Calculated properties

Within r²SCAN, a tetragonal thorium rhodium silicide ThRhSi3(100) slab in I4mm, no. 107 (4.2 Å film) is found to have a surface energy of 1.36 J/m2.
an anhydrite-type NaO4Cl(001) slab (3.6 Å film) was studied in PW91 (remark: doubtful: it includes the strain energy of another functional's geometry), where its surface energy equals 0.17 J/m2.
Within MS2, a trigonal Al2GaNP2(11-20) slab in P3m1, no. 156 (5.5 Å film) (remark: doubtful: it includes the strain energy of another functional's geometry) is found to have a surface energy of 0.84 J/m2.
Within SevenNet-l3i5 (machine-learned potential), a monoclinic InGaO3(001) slab in C2/m, no. 12 (5.9 Å film) is found to have a surface energy of 1.02 J/m2.
Within SevenNet-0 (machine-learned potential), an orthorhombic Ni2Si(010) slab (7.4 Å film) is found to have a surface energy of 1.67 J/m2.
The (0001) surface of Lu in P63/mmc (13.7 Å film) was studied in MS2 (remark: doubtful: it includes the strain energy of another functional's geometry), where its surface energy equals 1.32 J/m2.
Within RPBE, a (11-20) slab of hexagonal NiFe intermetallic in P-6m2, no. 187 (4.9 Å film) (remark: doubtful: it includes the strain energy of another functional's geometry) is found to have a surface energy of 2.18 J/m2.
a monoclinic lead bismuth telluride Pb2Bi2Te5(010) slab in Cm, no. 8 (9.5 Å film) was studied in PET-OMAD-S (machine-learned potential), where its surface energy equals 0.21 J/m2.
a wurtzite LiCl(11-20) slab (11.8 Å film) was studied in WC (remark: doubtful: it includes the strain energy of another functional's geometry), where its surface energy equals 0.21 J/m2.
The (010) surface of AlBN2 in Pmc21 (15.0 Å film) was studied in GGA-PBEsol, where its surface energy equals 2.91 J/m2.
Within PET-OMAD-S (machine-learned potential), a tetragonal AgGaS2(110) slab (6.1 Å film) is found to have a surface energy of 0.42 J/m2.
The (11-20) surface of CdMnTe2 in R3m (4.6 Å film) was studied in GGA-PBE (remark: not the ground state), where its surface energy equals 0.22 J/m2.
Within GGA-PBE, the (100) surface of Pt2CuAl6 in I4/mmm (4.2 Å film) is found to have a surface energy of 1.32 J/m2.
Within optB88-vdW, the (11-20) surface of TaNbC in P3m1 (4.7 Å film) (remark: doubtful: it includes the strain energy of another functional's geometry) is found to have a surface energy of 3.31 J/m2.
Within DFT-LDA, a trigonal ordered Cd0.5Zn0.5Se(11-20) slab in P3m1, no. 156 (8.3 Å film) (remark: doubtful: it includes the strain energy of another functional's geometry) is found to have a surface energy of 0.45 J/m2.
a trigonal ordered Mg0.5Cd0.5Se(11-20) slab in P3m1, no. 156 (8.6 Å film) was studied in PBE+D3 (remark: doubtful: it includes the strain energy of another functional's geometry), where its surface energy equals 0.47 J/m2.
an orthorhombic Hf3C2N(001) slab in Immm, no. 71 (19.4 Å film) was studied in SevenNet-0 (machine-learned potential), where its surface energy equals 3.21 J/m2.
The (10-10) surface of WN in P63mc (5.0 Å film) was studied in RPBE (remark: doubtful: it includes the strain energy of another functional's geometry), where its surface energy equals 0.72 J/m2.
Within DFT-LDA, the (110) surface of Ag in Fm-3m (8.6 Å film) (remark: doubtful: it includes the strain energy of another functional's geometry) is found to have a surface energy of 1.39 J/m2. Measurements on Ag (Fm-3m) find a mean surface energy of 1.14 J/m² (crystal-vapor).
a β-Ga2O3(100) slab in C2/m, no. 12 (12.1 Å film) was studied in r2SCAN+D3(BJ) (remark: doubtful: it includes the strain energy of another functional's geometry), where its surface energy equals 0.93 J/m2.
a cubic copper telluride CuTe(110) slab in Fm-3m, no. 225 (3.8 Å film) was studied in DFT-LDA (remark: doubtful: it includes the strain energy of another functional's geometry), where its surface energy equals 0.77 J/m2.
Within WC, a (001) slab of tetragonal NiCu intermetallic in P4/nmm, no. 129 (7.0 Å film) (remark: doubtful: it includes the strain energy of another functional's geometry) is found to have a surface energy of 1.84 J/m2.
Within PBE+D3(BJ), an orthorhombic BiSeI(010) slab in Pnma, no. 62 (8.4 Å film) (remark: doubtful: it includes the strain energy of another functional's geometry) is found to have a surface energy of 0.35 J/m2.
Within AM05, a tetragonal ordered Sc0.75In0.25N(100) slab in I4/mmm, no. 139 (11.3 Å film) (remark: doubtful: it includes the strain energy of another functional's geometry) is found to have a surface energy of 1.18 J/m2.